Computed values

HISS gives the IrP2(010) surface (#14) (d_slab = 5.8 Å) a theoretical smallest direct gap of 1.365 eV.

DFT (PBEsol) gives the (010) surface of BeZnS2 (Pmc21) (6.3 Å film) an ionization potential of 6.08 eV.

HSE06 hybrid DFT gives LaY2Ga6 (P-31m) a density of states within about 0.4 eV of the Fermi level of 0.346 states/eV per atom.

PET-MAD-S 1.6 (machine-learned potential) predicts that the Ti6O(010) surface (#65) (d_slab = 8.1 Å) has a surface energy of 2.80 J/m².

DFT-LDA gives a sheet of TeAsI (P21/m) (4 layers) an electron affinity of 4.48 eV.

r2SCAN meta-GGA gives Ti5WGe2Si2 (#65) a lattice constant a of 3.564 Å, a lattice constant b of 4.350 Å, a lattice constant c of 19.72 Å, a density of 6.786 g/cm³, a mean distance to the nearest neighbour of 2.627 Å and a shortest distance between two atoms of 2.582 Å.

HSE06+BSE gives a freestanding sheet of GeSe (#166) (1-layer-thick film) a binding energy of the lowest direct exciton of 0.861 eV and an energy of the lowest bright exciton of 2.373 eV.

AM05 gives Zr5Fe2Pd (I4/mcm) a density of states within about 0.4 eV of the Fermi level of 1.000 states/eV per atom.